DFT results

With r2SCAN+rVV10, we obtain for Tm₂PbTe (I4₁/amd, no. 141) (remark: 4f moments left out) a net moment of 0.00 μB per atom. With r2SCAN, we obtain for Ho2Tl3 (P4/m) (remark: 4f moments left out) a net moment of 0.00 μB per atom. With r2SCAN, we obtain for Ti₅Te₈ (C2/m, no. 12) a net moment of 0.00 μB per atom. With r2SCAN+rVV10, we obtain for CaRu₁₅C₆₄O₆₄ (C2/m, no. 12) a net moment of 0.00 μB per atom. With r2SCAN+rVV10, we obtain for Sr₂AgZn₇ (P4̄m2, no. 115) a net moment of 0.00 μB per atom. With HSE06, we obtain for KBi4Cu3W8O32 (P-1) a net moment of 0.00 μB per atom. Calculations on orthorhombic lanthanum indate with r2SCAN+rVV10 yield a net moment of 0.00 μB per atom. With HSE06, we obtain for Pb7Ni8SnI8O48 (C2) (remark: the magnetic order is undecided) a net moment of 0.00 μB per atom. With r2SCAN+rVV10, we obtain for β-Al2TiO5 (Cmcm) a net moment of 0.00 μB per atom. With r2SCAN, we obtain for BaSi2 (P4332) a net moment of 0.00 μB per atom. With r2SCAN+rVV10, we obtain for Y₄N₂Te₂S (C2/m, no. 12) a net moment of 0.00 μB per atom. With r2SCAN, we obtain for AgGeSiP₃ (Cm, no. 8) a net moment of 0.00 μB per atom.